Calculated properties

Within HSE06 ΔSCF on r2SCAN+rVV10 geometries, a surface Hf atom (bonded to 6 O, and to F of the adsorbate; 1.6 Å below the adsorbate-free surface's top heavy atom; one of 2 alike) beside intact adsorbed SiF4 on HfO2(-111) (monoclinic, hydroxylated, 2.3 terminal OH nm⁻² + 2.3 bridging OH nm⁻²) (coverage 0.76 per nm²) (remark: its lab check passed, but had no case like this; its calibration, in a metal, may not carry over; less sure for a transition metal in a compound) is found to have a BE(Hf 4f7/2) relative to E_vac of the surface prior to adsorption (single-line experimental calibration) of 21.66 eV. Within harmonic transition-state theory on r2SCAN+rVV10//rev-vdW-DF2, the reaction Pt(CH3)2* + O* → Pt(CH2)(CH3)* + OH* on Pt(111) (remark: the same calculation in rev-vdW-DF2 missed its lab check on barriers) is found to have a log10(kf/s⁻¹) at 200 °C, per site at unit coverages of 0.6, a log10(kf/s⁻¹) at 300 °C, per site at unit coverages of 2.6, a log10(kf/s⁻¹) at 400 °C, per site at unit coverages of 3.9 and a log10 of the site-normalized backward rate constant in s⁻¹ at unit coverages, 300 °C of 0.4. Within DFT-HSE06, interstitial calcium in elemental silicon-I (in its lowest form at each charge) (remark: the spin is unsure; a charge isn't stable at this strain) is found to have a formation energy shift for q = 0 under -2% in-plane biaxial strain on (001), energetically preferred orientation of 147 meV, an E_form(ε = -1%) − E_form(ε = 0), uniaxial σ ∥ [110], q = 0, lowest-energy orientation of 42 meV and an E_form(ε = +1%) − E_form(ε = 0), uniaxial σ ∥ [110], q = 0, lowest-energy orientation of -113 meV. Within DFT-r2SCAN, an extra H atom in amorphous WSi2 (in one cell, at the highest saddle of the easiest endless path, with nearby atoms Si 1.74, W 1.81, W 2.24 Å away, without zero-point energy) (remark: not checked against measurements; for H in metallic glasses such barriers are mostly above the measured ones; a learned potential made the glass) is found to have an activation energy Qp for permeation from gaseous H2 on a per-atom basis of 1.14 eV and an Ea,diff of 1.11 eV. Within DFT-r2SCAN, a Zn atom (bonded to 4 O; 2.41 Å from the defect) at an O vacancy holding two H (charge +2; as one H on metal and a hydroxyl; the missing O was bonded to 1 In, 1 Ga and 1 Zn; nearest metals Ga at 2.1 Å, Zn at 2.5 Å, In at 2.7 Å, Zn at 3.3 Å and Ga at 3.5 Å) in non-crystalline In–Ga–Zn oxide with [In]:[Ga]:[Zn] = 1:3:6 (remark: such values missed their lab check; a learned potential made the glass; the sign means little, as η is near 1) is found to have a nuclear quadrupole coupling constant C_Q of ⁶⁷Zn of 19.6 MHz and a η (EFG) of 0.90. A C atom (in C10H12HfLaO3; bonded to H, 2 C and La; one of 10 alike) of the adsorbed product of the step Hf-O-H* + LaCp3 → Hf-O-La(C5H5)2* + CpH (earlier: HfCl4 binds at O-H and loses Cl as HCl, then H2O replaces the grafted group's Cl with OH, releasing HCl (three times)) on silanol-terminated SiO2 (α-cristobalite, (101) face) with 4.9 single ≡Si–OH sites per nm² (coverage 0.61 per nm²) was studied in r2SCAN on r2SCAN+rVV10 geometries (remark: the product may have lower forms), where its ground-state q_Bader(C) equals -0.26 e and its highest minus lowest initial-state C 1s core-level shift (CLS) among like atoms equals 0.07 eV. Within r2SCAN+rVV10, the reaction C3H9OSi* + H2O → C3H10OSi + OH* at a full inhibitor layer of (dimethylamino)trimethylsilane (bound by SiMe3(NMe2) + H* → SiC3H9* + C2H7N; 3.9 per nm²) on OH-terminated amorphous Ta2O5 (4.7 OH nm⁻²) (1.27 nm² cell) (remark: one patch of a glass that a learned potential made; the slab has a lower form) is found to have a Bader net atomic charge of the reacting Ta at the saddle point of 3.03 e and a Bader net atomic charge of the reacting H at the saddle point of 0.63 e. an additional Cl atom in a-Ti35Si22N43 (mean over cells) was studied in r2SCAN on a learned potential's geometries (remark: a learned potential made the glass; too high, as those sites weren't relaxed in DFT), where its median energy of its other sites above the most stable equals 3.37 eV.